First-principles data

Task: estimate the r2SCAN result for CoRuSi4 (C2/m) (remark: doubtful: it includes the strain energy of another functional's geometry).
Answer: ΔEf -0.40 eV per atom

Task: estimate the revPBE result for Na2LiSc3N3Cl3 (Cm) (remark: doubtful: it includes the strain energy of another functional's geometry).
Answer: ΔEf -1.41 eV per atom

Q: What does PBEsol give for cadmium diphosphide (I4_122)?
A: The ΔEf is -0.10 eV per atom.

Q: What does rVV10 give for a two-dimensional (2D) nanosheet of mackinawite (iron monosulfide) (P4/nmm) (1-layer-thick film)?
A: The ΔEf is -0.46 eV per atom.